Computed values

La4MoSeS2Te8 (space group Cm) by rev-vdW-DF2 (remark: doubtful: the cell and its end members may not have kept one structure) → energy of mixing ΔE_mix (reference states: La2SeSTe4 and La2MoSTe4, both in space group Amm2) 16.77 meV/atom